Computed values

PBEsol gives HfZr2TiO8 (P2/m) an effective mass of electrons of 1.28 m0.
PBEsol predicts that Cd2Mg3O5 (Immm, #71) (+3% biaxial strain in the (001) plane) has an effective mass of electrons of 0.23 m0.
LAK predicts that Al3ScLa2O9 (Cmmm, #65) has an effective mass of electrons of 0.98 m0.
In the lab, SiO2 (amorphous) shows an electron mass of 0.5 m_e (film, tunnelling effective mass, thermally grown thin oxide, Fowler-Nordheim tunnelling). LAK predicts that high tridymite (silica) (+1.2% uniaxial strain along [11-20]) has an effective mass of electrons of 0.60 m0.
PBE predicts that NbTaO5 (Pm, #6) (+2% uniaxial strain along [001]) has an effective mass of electrons of 0.68 m0.
optB88-vdW gives Al2LuYO6 (P-3m1, #164) an effective mass of electrons of 0.39 m0.
PBE gives Ge3Si3N8 (C2, #5) (+1.2% biaxial strain in the (010) plane) an effective mass of electrons of 0.33 m0.
GLLB-SC predicts that α-quartz-type carbon dioxide (at 5 GPa) has an effective mass of electrons of 1.24 m0.